According to r2SCAN molecular dynamics, one impact of a neutral 25 eV Ar atom on initially bare monoclinic HfO2(-111), after adding 10.7 HCl per nm² (incident along the normal, on a line that passes 1.65 Å from Cl 1.4 Å below the top and 0.67 Å from H 4.0 Å below the top, slab at 0 K, depths below the host's highest atom, negative above it) (remark: the total energy wasn't well conserved; one trajectory, not a mean) has a projectile KE after 36.9 fs of 24.42 eV, a projectile KE after 42.9 fs of 23.65 eV, a projectile KE after 79.1 fs of 9.61 eV, a projectile KE after 183.7 fs of 1.33 eV, a projectile KE after 365.9 fs of 1.29 eV and a projectile KE after 504 fs of 1.45 eV.
At the optB86b-vdW level, a bilayer of GaSe-type GaInSe2 (Se-In-Ga-Se from the bottom) on GaSe-type GaInSe2 (Se-Ga-In-Se from the bottom) midway between AbbA BccB and AbbA CaaC stacking (sites lettered from the bottom, anions in capitals) (remark: not checked against measurements; sensitive to the choice of valence shells) shows an energy referenced to the AbbA BccB configuration of 16.01 meV per unit cell and an interlayer distance between facing atomic planes of 3.198 angstrom.